Formula & Symmetry & Case & Theory & Calculated band gap [eV] \\
\hline
cubic antiperovskite Ca$_3$SbN & - & start: r²SCAN & GW (G₀W₀@r2SCAN) & 1.5 \\
NaBiGeTe$_3$ & P3m1 & - & HSE06+D3 & 1.3 \\
ZrGeTe$_3$ & Pnma & - & HSE06 & 0.5 \\
La3WSi6O18 & P3 & - & HSE06 & 2.5 \\